| formula | space group | case | theory | remark | result |
|---|---|---|---|---|---|
| reaction chain-C6* → CCCCC* + C* on Al/Ni-terminated NiAl(110) | - | chain-C6: a chain of bare carbon atoms | rev-vdW-DF2 | - | C-C distance in the transition state (breaking bond) 2.07 Å; magnitude of the transition state's imaginary frequency (rigid slab) 287 cm-1; net Bader charge on the adsorbate in the transition state -3.51 e; zero-point correction to the forward barrier -0.03 eV |
| Cl on O's site in amorphous InGaZnO4 (cooled at 3 K/ps) | - | at an O site originally bonded to Ga at 1.88 Å, Zn at 2.02 Å, Zn at 2.10 Å, In at 2.29 Å | r2SCAN meta-GGA | a learned potential made the glass; not checked against measurements; one site in one model; includes a lasting rearrangement of the glass | transition level below conduction band (+1/-1) -1.13 eV |
| diamond cubic Si | Fd-3m | substitutional In atom adjacent to a substitutional Au atom, charge -2, atom: Si with 3 Si at 2.32 to 2.35 Å and 1 Au at 2.35 Å, 2.4 Å from the defect | PBEsol ΔSCF on r²SCAN geometries | such values missed their lab check; one k-point can split like atoms by about 0.3 eV; the frozen core may make Si's shifts 10 to 20% too large | core-level Si 2p binding-energy shift (relative to the perfect crystal) -1.07 eV |
| gas-phase dissociative electron attachment e⁻ + MoCpH(CO) → MoH(CO) + Cp⁻ | - | - | B2GP-PLYP-D3(BJ)//ωB97X-D3(BJ) | not checked against measurements | thermochemical threshold energy at 0 K 2.61 eV |
| amorphous In-Ga mixed oxide with a molar In-to-Ga ratio of 3:1 | - | O atom (bonded to 1 In and 2 Ga; 3.54 Å from the defect) at interstitial H (charge +1; as a hydroxyl; nearest metals In at 2.4 Å, Ga at 2.7 Å, In at 2.7 Å, In at 2.8 Å and In at 2.9 Å) | r2SCAN meta-GGA | such values missed their lab check; a learned potential made the glass | quadrupole coupling C_Q of ¹⁷O 6.08 MHz; field-gradient asymmetry η 0.17 |
| clean copper (111) surface | - | reaction Hf(NMe2)4 → Hf(NMe2)3* + NMe2* (Hf(NMe2)4 = tetrakis(dimethylamido)hafnium) at a full inhibitor layer of benzotriazole (bound by benzotriazole → C6H4N3* + ½ H2; 4.7 per nm²), 1.48 nm² cell | r²SCAN+rVV10 | not checked against measurements; a surface atom is drawn up, over an unknown barrier; from a constrained structure, not a true saddle | transition-state energy (relative to the separated reactants) 3.07 eV; activation barrier (from the adsorbed state) 3.76 eV |
| unimolecular decomposition of TiF(OH)₂(g) to Ti(OH)₂(g) and F(g) | - | - | r²SCAN-D4//ωB97X-D3(BJ) | not checked against measurements | bond dissociation energy at 0 K 6.47 eV |
| α-quartz SiO₂ | P3₂21 | Li interstitial defect adjacent to N incorporated on the O sublattice, charge +1, C1 symmetry, local vibrational mode: the only one, in a phonon gap | HSE06 at r²SCAN's lattice | its lab check passed, but had no case like this | harmonic wavenumber 1004 cm-1 |
| surface dissociation step SiClI₂* + * → SiClI* + I* on Co/Si-terminated CoSi(100) | - | - | harmonic transition-state theory on rev-vdW-DF2 | this method missed its lab check on barriers | log10 of the forward rate constant in s⁻¹ (200 °C) 10.4; log10 of the forward rate constant in s⁻¹ (300 °C) 10.8; log10 of the forward rate constant in s⁻¹ (400 °C) 11.0; log10 of the backward rate constant in s⁻¹ (300 °C, per site at unit coverages) 10.0 |
| tetragonal Hf₀.₅Zr₀.₅O₂ (P42/nmc) with cation sites 6.25% occupied by Ge and O sites 1.56% vacant, uncompensated | - | stress-free, one quasi-random Hf15Zr15Ge2O63 cell | HSE06 hybrid DFT | not checked against measurements; the tetragonal cell is distorted, and is tetragonal only on average | calculated band gap (counting any defect levels) 3.89 eV |
| amorphous TiO2 with 4.1 OH per nm² | - | reaction HfCpCl3 → Hf(C5H5)Cl2* + Cl* (HfCpCl3 = trichloro(cyclopentadienyl)hafnium), 1.46 nm² cell | optB88-vdW//r²SCAN+rVV10 | not checked against measurements; one patch of a glass that a learned potential made; the product is barely a minimum | reaction energy (from the separated reactants to the adsorbed products) -1.39 eV |
| Ga,Sc-codoped polar orthorhombic (Pca2_1) Hf₀.₅Zr₀.₅O₂ with Ga on 6.25% and Sc on 6.25% of the cation sites and compensating vacancies on 3.12% of the O sites | - | stress-free, one quasi-random Hf14Zr14Ga2Sc2O62 cell, uniform polarization reversal with the polar and spacer layers swapping roles | DFT-LDA | the same calculation in r2SCAN+rVV10 missed its lab check; a more distorted form of the stress-free polar phase is lower; real films switch at far lower fields | intrinsic coercive field from the path's steepest slope (forward) 7.3 MV/cm; intrinsic coercive field from the path's steepest slope (backward) 6.8 MV/cm |
| amorphous Al2O3 with 7.2 OH per nm² | - | reaction HfI4 → HfI3* + I*, 1.11 nm² cell, gas at 10 Pa | transition-state theory on ωB97M-V//r²SCAN+rVV10 | r2SCAN+rVV10 missed its lab check on sticking probabilities; includes a surface proton's move; one patch of a glass that a learned potential made; other bonds change too; the product can fall back, so it assumes a further step that takes 1 s; the slab has a lower form | log10 of the net rate per site in s⁻¹, ignoring competing reactions (150 °C) -2.1; log10 of the net rate per site in s⁻¹, ignoring competing reactions (250 °C) -1.7; log10 of the net rate per site in s⁻¹, ignoring competing reactions (350 °C) -1.4; log10 of the net rate per site in s⁻¹, ignoring competing reactions (450 °C) -1.3 |
| the aqueous cleavage of the Ti-N bond of Ti(OH)3-NH2 (a cluster model of the oxidised surface of a nitride of Ti) by HF | - | 3 further explicit waters, etchant at 1 mol/L, a path on which the metal first binds the new group | ωB97M-V/C-PCM//B3LYP-D4 | this method missed its lab check; the metal has fewer neighbors than in many solids, so may react far more easily than its film; the metal may hold too few waters; ωB97M-V's barriers on metals are below measured ones | Gibbs energy barrier at 25 °C (largest rise from the reactants or any minimum reached first) 29.2 kJ/mol; log10 of the Eyring rate per bond in s⁻¹ (25 °C, 1 mol/L of etchant) 7.7 |
| wurtzite ZnO | P6₃mc | Mg interstitial migration, path: the lowest for long-range travel within one plane, charge +2 | r2SCAN meta-GGA | a rival form or path lies close; not checked against measurements | migration volume (positive if pressure raises the barrier) 2.0 Å³; slope of the migration barrier with tensile biaxial strain in the (001) plane -4 meV/%; slope of the migration barrier with tensile strain under uniaxial stress along [100] (minimum over orientations) -16 meV/%; slope of the migration barrier with tensile strain under uniaxial stress along [100] (maximum over orientations) 16 meV/% |
| ZrO₂ | P4₂/nmc | tetragonal structure, in shear on (010) along [001], other stresses relaxed | r2SCAN meta-GGA | - | lowest phonon frequency (over a small supercell's wavevectors without the translations, negative if imaginary, at 5.2% shear strain) 2.65 THz |